First-principles data

At the rMS-RPBEl level, Si6C5Ge (Pm) shows a N(E) within ~0.4 eV of EF of 0.077 states/eV per atom.

According to DFT (LDA), a B_i^{×} center in Sc2GeSe (R-3m) (28-atom host supercell) has a N(E) within ~0.4 eV of EF of 0.298 states/eV per atom.

At the DFT-PBEsol level, a Ni_Au center (6-fold site) in Au5Y (F-43m) (5% Ni-doped) shows a N(E) within ~0.4 eV of EF of 0.477 states/eV per atom.

According to TM, a V_Sc^{×} center (4-fold site) in BiSc4S2 (P21/m) (28-atom host supercell) has a N(E) within ~0.4 eV of EF of 0.602 states/eV per atom.

According to r²SCAN+rVV10, a Cr_Mn center in RhMnHf2 (P4/mmm) (1 out of 8) has a N(E) within ~0.4 eV of EF of 0.401 states/eV per atom, a spin polarisation of the electronic states near the Fermi level of -24.05 %, a total magnetic moment per cell of 1.402 μ_B and a maximum site-projected spin moment of 1.795 μ_B.

According to WC, a neutral B interstitial in Sc4Sb3Te (Cmmm) (32-atom cell) has a N(E) within ~0.4 eV of EF of 0.404 states/eV per atom.

According to DFT-HSE06, a neutral Ru vacancy (8-fold site) in Sc4Ru3Ga (R-3m) (32-atom cell) has a N(E) within ~0.4 eV of EF of 0.451 states/eV per atom.

According to DFT-r2SCAN, a Zn_Cu^{×} center in Zn2CuPd (Fm-3m) (32-atom host supercell) has a N(E) within ~0.4 eV of EF of 0.283 states/eV per atom.

At the DFT-PBEsol level, W12V14Ti (I4/mmm) shows a N(E) within ~0.4 eV of EF of 1.038 states/eV per atom.

At the DFT (LDA) level, a V_Ti^{×} center (3-fold site) in Ti8CN4 (R-3m) (26-atom host supercell) shows a N(E) within ~0.4 eV of EF of 0.523 states/eV per atom.

At the optB86b-vdW level, a neutral V vacancy (next to 8 Ru and 6 V) in V5Ru6Si (Cmmm) (36-atom cell) shows a N(E) within ~0.4 eV of EF of 0.952 states/eV per atom.

At the DFT-PBEsol level, AuCaSrSi3 (Fmmm) shows a N(E) within ~0.4 eV of EF of 0.239 states/eV per atom.

At the DFT-PBEsol level, a S_Te center (6-fold site) in ZnPrCsTe3 (Cmcm) (16.7% S-doped) shows a N(E) within ~0.4 eV of EF of 0.950 states/eV per atom, a spin polarisation of the electronic states near the Fermi level of 99.77 %, a total magnetic moment per cell of 4 μ_B and a maximum site-projected spin moment of 2.030 μ_B.

At the DFT-r2SCAN level, a neutral Cu-on-Pd antisite (next to 2 Bi, 2 Cu and 8 Pd) in Pd6CuBi (P4/mmm) (32-atom cell) shows a N(E) within ~0.4 eV of EF of 0.755 states/eV per atom.

According to SOGGA, Sn2Ni5Pt (I4/mmm) has a N(E) within ~0.4 eV of EF of 0.771 states/eV per atom.

At the DFT-PBEsol level, Ga5PtSc3 (P-62m) shows a N(E) within ~0.4 eV of EF of 0.274 states/eV per atom.

According to DFT-PBEsol, TiNi2Si2 (I4/mmm) has a N(E) within ~0.4 eV of EF of 0.681 states/eV per atom.

At the r²SCAN+SOC level, a V_Pt^{×} center in PtRu2Sc3 (P-3m1) (36-atom host supercell) shows a N(E) within ~0.4 eV of EF of 0.479 states/eV per atom.

According to DFT-r2SCAN, RuMgO3 (P6322) has a N(E) within ~0.4 eV of EF of 0.567 states/eV per atom, a Hill shear modulus of 70.75 GPa, a polycrystalline Young's modulus (Hill) of 181.5 GPa, an elastic tensor component C11 of 196.9 GPa, an elastic tensor component C12 of 93.34 GPa and an elastic tensor component C13 of 61.47 GPa.

At the DFT-PBEsol level, a Pb_Sb center in CuAgSb (P4/nmm) (1 out of 8) shows a N(E) within ~0.4 eV of EF of 0.309 states/eV per atom.

At the DFT-HSE06 level, Zr6C5O (C2/m) shows a N(E) within ~0.4 eV of EF of 0.179 states/eV per atom.

According to DFT-PBEsol, CuRh2Zr (Fm-3m) has a N(E) within ~0.4 eV of EF of 0.726 states/eV per atom.

At the DFT-HSE06 level, a neutral Mo vacancy in NbV2Mo (P4/mmm) (32-atom cell) shows a N(E) within ~0.4 eV of EF of 0.970 states/eV per atom.

At the DFT-r2SCAN level, a neutral Mg vacancy in Mg6Bi2N (Fm-3m) (36-atom cell) shows a N(E) within ~0.4 eV of EF of 0.180 states/eV per atom.

According to mTASK, Cr5V (Cmmm) has a N(E) within ~0.4 eV of EF of 0.517 states/eV per atom.

According to DFT-r2SCAN, a Mo_W^{×} center in ordered W0.5Mo0.5Ge0.5Si1.5 (P4mm) (24-atom host supercell) has a N(E) within ~0.4 eV of EF of 0.118 states/eV per atom.

According to rVV10, a neutral W-on-Nb antisite in NbWS4 (P1) (36-atom cell) has a N(E) within ~0.4 eV of EF of 0.423 states/eV per atom.

At the optB88-vdW level, ordered PtSSe0.75Te0.25 (P3m1) shows a N(E) within ~0.4 eV of EF of 0.263 states/eV per atom.

At the HISS level, Mg6Pd5Sn (Immm) shows a N(E) within ~0.4 eV of EF of 0.257 states/eV per atom.

According to DFT-HSE06, ZrNi2Si2 (P4/nmm) has a N(E) within ~0.4 eV of EF of 0.308 states/eV per atom.

According to DFT (LDA), an O_i^{×} center in ZnPt3Ca2 (R-3m) (24-atom host supercell) has a N(E) within ~0.4 eV of EF of 0.356 states/eV per atom.

According to DFT-PBEsol, Ba2Au2SnAs (P-6m2) (remark: doubtful) has a N(E) within ~0.4 eV of EF of 0.462 states/eV per atom.